We ran r2SCANh on SmTiO2N (Pc) (remark: 4f moments left out) and found that its magnetic moment is 0.00 μB per atom. When Ga2InAsSe3 (Pmm2, orthorhombic) is calculated with r2SCAN+rVV10, the magnetic moment is 0.00 μB per atom. When Tm3Pd3Ga8 (Immm) is calculated with r²SCAN (remark: 4f moments left out), the magnetic moment is 0.00 μB per atom. We ran r²SCAN on Cs2La2Ti3O10 (P21/c) and found that its magnetic moment is 0.00 μB per atom. When Ba2LaN2 (R-3m) is calculated with r2SCAN+rVV10, the magnetic moment is 0.00 μB per atom. When Hf12C8Sb8Te (R3m, rhombohedral) is calculated with r²SCAN, the magnetic moment is 0.00 μB per atom. When yttrium diselenide (Immm, orthorhombic) is calculated with r²SCAN, the magnetic moment is 0.00 μB per atom. We ran r²SCAN on Zn2CdO3 (Cc, monoclinic) and found that its magnetic moment is 0.00 μB per atom.